DFT results

1. NaSrAs (P4/nmm): r²SCAN bulk modulus 36 GPa